DFT results

DFT-PBEsol predicts that YInSe$_{2}$ in R-3m has an elastic constant C13 of 28.89 GPa, an elastic constant C33 of 80.64 GPa, an elastic constant C44 of 29.44 GPa, a Poisson's ratio (Hill average) of 0.251, a longitudinal speed of sound in a polycrystal of 3.716 km/s and a transverse speed of sound in a polycrystal of 2.142 km/s.
r2SCAN50 gives KNa$_{2}$P in R3m a calculated smallest direct gap of 2.496 eV.
As measured, unstrained MnPt3 (Cu3Au type, Pm-3m) has a saturation moment per atom of 1.01 μB (0 K, ordered state). r2SCAN+rVV10 gives Cu3Au-type MnPt$_{3}$ (biaxial ε$_{∥}$ = -0.8%, (110) plane) a net magnetic moment of 1.2 μB/atom.
When Li2SnO3 (β, C2/c) is measured, the density is 4.98 g/cm³ (single crystal, X-ray density, X-ray diffraction). DFT-r2SCAN gives Li$_{2}$SnO$_{3}$ in C2/c a density of 4.263 g/cm³, a mean distance to the nearest neighbour of 1.925 Å, a lattice constant a of 9.980 Å, a lattice constant b of 5.803 Å, a lattice constant c of 5.846 Å and a β of the conventional cell of 123.8 °.
r2SCAN+rVV10 gives RhCu2Al in P4mm a formation energy of -0.4 eV/atom.
HSEsol gives Cs$_{2}$KAuF$_{6}$ in Fm-3m a volume of 19 Å³/atom.
TPSS predicts that Zr$_{4}$N in Cmmm has a formation energy of -0.8 eV/atom.
PET-OMat-S (machine-learned potential) predicts that RbAlAsH in P3m1 has a volume of 24 Å³/atom.
HISS gives CoAl$_{2}$Cu in P4/mmm a calculated band gap of 0.0 eV.
DFT-PBEsol gives Zr$_{3}$Ga in Pm-3n (remark: without LO-TO splitting) a highest zone-center phonon frequency of 247 cm-1.
DFT-r2SCAN gives BaScGaTe4 in P-42m a formation energy of -1.2 eV/atom.
GFN1-xTB (tight binding) gives In$_{2}$Ga$_{2}$AlP$_{5}$ in Imm2 a lowest optical phonon at the zone centre (negative if imaginary) of 54.53 cm⁻¹.